DFT results

## Si(100)-(2×1), with one H on each dimer atom, etch step (*Si)2(*SiH)SiH + Cl2(g) → (*Si)(*SiH)SiHCl + *SiCl (Cl2 breaking the Si-Si back bond), 1.18 nm² cell
RPBE//r2SCAN+rVV10 results
remark: not checked against measurements
pre-reaction adsorption energy, negative for a bound state: 0.11 eV

## amorphous SiO2 with 4.1 OH per nm², etch step (*O)SiF3 + H2S(g) → *OH + SiF3(SH)(g) (H2S breaking the last Si-O back bond; once the site has reacted with 2 HF), at the Si that starts bonded to F at 1.56, F at 1.57, F at 1.57 and O at 1.60 Å, whose 1.60 Å bond breaks, 1.45 nm² cell
HSE06-D3(BJ)//r2SCAN+rVV10 with a ωB97M-V cluster correction results
remark: not checked against measurements; one patch of a glass that a learned potential made; one site of one small amorphous model; the surface is metastable, as it has a lower form
pre-reaction adsorption energy (negative = favorable): -0.43 eV
net energy change from isolated reactants to isolated products: 0.95 eV
reaction energy ΔE_r (free reactants to adsorbed products, desorption excluded): 0.41 eV